{"formula": "cuspidine-type Pr₄Ga₂O₉", "case": "vacancy on the oxygen sublattice (V_O), reduced coordinates (0.42, 0.0, 0.11), position 4e", "xc": "DD-RSH-CAM", "remark": "further charges may be stable; 4f levels left out", "(+2/+1) level relative to the valence band maximum [eV]": 4.73, "(+2/+1) level's depth below the conduction band minimum [eV]": 1.94, "(+1/0) level relative to the valence band maximum [eV]": 5.61, "(+1/0) level's depth below the conduction band minimum [eV]": 1.05}
{"formula": "Ag2TiF6", "sg": "P42/mnm", "case": "Al on Ti's site", "xc": "DD-RSH-CAM", "remark": "further charges may be stable", "(0/-1) level relative to the valence band maximum [eV]": 2.67, "(0/-1) level's depth below the conduction band minimum [eV]": 4.86}
{"formula": "monoclinic RbTaO3", "sg": "C2/m", "case": "W on Ta's site, site 4i at 0.26 0 0.7", "xc": "HSE", "(+1/0) level relative to the valence band maximum [eV]": 3.69, "(+1/0) level's depth below the conduction band minimum [eV]": 1.44, "(0/-1) level relative to the valence band maximum [eV]": 4.85, "(0/-1) level's depth below the conduction band minimum [eV]": 0.28}
{"formula": "RuAsTe", "sg": "P21/c", "case": "As vacancy", "xc": "r²SCAN with HSE06 band edges", "remark": "further charges may be stable", "(+1/0) level relative to the valence band maximum [eV]": 0.39, "(+1/0) level's depth below the conduction band minimum [eV]": 1.25, "(0/-1) level relative to the valence band maximum [eV]": 0.74, "(0/-1) level's depth below the conduction band minimum [eV]": 0.89}
{"formula": "monoclinic hafnium oxide", "sg": "P2₁/c, No. 14", "case": "titanium replacing hafnium paired with tin replacing hafnium (Ti_Hf–Sn_Hf)", "xc": "PBE0", "(+1/0) level relative to the valence band maximum [eV]": 0.73, "(0/-1) level relative to the valence band maximum [eV]": 4.11, "(-1/-3) level relative to the valence band maximum [eV]": 5.04}
{"formula": "wurtz-stannite Ag₂CdSiS₄", "case": "nitrogen replacing sulfur (N_S), on the 2a site, fractional coordinates 0, 0.39, 0.87", "xc": "DD-RSH-CAM", "(+1/0) level relative to the valence band maximum [eV]": 0.43, "(+1/0) level's depth below the conduction band minimum [eV]": 2.31, "(0/-1) level relative to the valence band maximum [eV]": 0.92, "(0/-1) level's depth below the conduction band minimum [eV]": 1.82}
{"formula": "Bi₃In₄S₁₀", "sg": "P1̄, No. 2", "case": "bromine replacing sulfur (Br_S), on the 2i (0.37, 0.52, 0.9) site", "xc": "r²SCAN with HSE06 band edges", "(+1/-1) level relative to the valence band maximum [eV]": 1.36, "(+1/-1) level's depth below the conduction band minimum [eV]": 0.22}
{"formula": "cubic Sc2O3", "sg": "Ia-3", "case": "interstitial H", "xc": "HSE", "(+1/-1) level relative to the valence band maximum [eV]": 3.79, "(+1/-1) level's depth below the conduction band minimum [eV]": 1.90}
{"formula": "BaWO4", "sg": "P21/c", "case": "O vacancy, site 4e at 0.22 0.73 0.55", "xc": "HSE", "remark": "further charges may be stable", "(+2/0) level relative to the valence band maximum [eV]": 3.81, "(+2/0) level's depth below the conduction band minimum [eV]": 1.32}
{"formula": "orthorhombic zirconium tungsten phosphate", "case": "antisite tungsten on the zirconium sublattice (W_Zr)", "xc": "HSE", "(-1/-2) level relative to the valence band maximum [eV]": 5.07, "(-1/-2) level's depth below the conduction band minimum [eV]": 0.21}
{"formula": "beta-yttrium borohydride", "case": "zirconium replacing yttrium (Zr_Y)", "xc": "r²SCAN with HSE06 band edges", "remark": "further charges may be stable", "(+1/0) level relative to the valence band maximum [eV]": 4.16, "(+1/0) level's depth below the conduction band minimum [eV]": 1.73, "(0/-1) level relative to the valence band maximum [eV]": 5.71, "(0/-1) level's depth below the conduction band minimum [eV]": 0.19}
{"formula": "K2NiF4-type strontium orthostannate", "sg": "I4/mmm, No. 139", "case": "lithium replacing strontium (Li_Sr)", "xc": "HSE", "remark": "further charges may be stable", "(+1/-1) level relative to the valence band maximum [eV]": 0.92, "(+1/-1) level's depth below the conduction band minimum [eV]": 3.59}
{"formula": "Cu₂Al₂TeS₃", "sg": "C2, No. 5", "case": "vanadium replacing copper", "xc": "HSE", "(+1/0) level relative to the valence band maximum [eV]": 1.60, "(+1/0) level's depth below the conduction band minimum [eV]": 0.78, "(0/-1) level relative to the valence band maximum [eV]": 2.06, "(0/-1) level's depth below the conduction band minimum [eV]": 0.32}
{"formula": "monoclinic sodium antimony disulfide", "sg": "C2/c, No. 15", "case": "vacancy on the sodium sublattice (V_Na)", "xc": "r²SCAN with HSE06 band edges", "(0/-1) level relative to the valence band maximum [eV]": 0.02, "(0/-1) level's depth below the conduction band minimum [eV]": 1.56}
{"formula": "BaSi4O9", "sg": "P321", "case": "interstitial H", "xc": "r²SCAN with HSE06 band edges", "(+1/-1) level relative to the valence band maximum [eV]": 4.19, "(+1/-1) level's depth below the conduction band minimum [eV]": 2.26}
{"formula": "MgGa₂Se₂S₂", "sg": "R3̄m, No. 166", "case": "vacancy on the selenium sublattice (V_Se)", "xc": "HSE", "remark": "further charges may be stable", "(+2/0) level relative to the valence band maximum [eV]": 0.86, "(+2/0) level's depth below the conduction band minimum [eV]": 1.52, "(0/-1) level relative to the valence band maximum [eV]": 1.98, "(0/-1) level's depth below the conduction band minimum [eV]": 0.40, "(-1/-2) level relative to the valence band maximum [eV]": 1.99, "(-1/-2) level's depth below the conduction band minimum [eV]": 0.39}